When tetragonal AgNiSn (P4_2/mmc) is calculated with HSE06, the lowest q = 0 optical phonon frequency ν_opt (minus sign if imaginary) is 34.81 cm⁻¹.
We ran r2SCAN on cubic Rb2SCl6 (Fm-3m) (+0.5% uniaxial strain along [111]) and found that its lowest q = 0 optical phonon frequency ν_opt (minus sign if imaginary) is 52.71 cm⁻¹, its average ε_∞ is 3.442, its mean long-wavelength refractive index is 1.855 and its optical anisotropy Δn (n_e − n_o) is -0.005.
When cubic V4SiTe8 (F-43m) is calculated with PBEsol, the lowest q = 0 optical phonon frequency ν_opt (minus sign if imaginary) is 69.56 cm⁻¹.
We ran LDA on LiI (P-3m1) (+1% uniaxial strain along [1-100]) and found that its lowest q = 0 optical phonon frequency ν_opt (minus sign if imaginary) is 46.30 cm⁻¹.
When tetragonal Zr4GeSi (I422) (-4.5% biaxial strain in the (100) plane) is calculated with MACE-MPA-0 (machine-learned potential), the lowest q = 0 optical phonon frequency ν_opt (minus sign if imaginary) is 115.2 cm⁻¹.
When tetragonal Sr2PdH4 (I4/mmm) is calculated with PET-MAD-S 1.6 (machine-learned potential), the lowest q = 0 optical phonon frequency ν_opt (minus sign if imaginary) is 94.39 cm⁻¹.
When trigonal AuGeBi (P3m1) is calculated with r2SCAN, the lowest q = 0 optical phonon frequency ν_opt (minus sign if imaginary) is 73.81 cm⁻¹.
We ran r2SCAN+D3(BJ) on trigonal Sc2CF2 (P-3m1) and found that its lowest q = 0 optical phonon frequency ν_opt (minus sign if imaginary) is 191.8 cm⁻¹.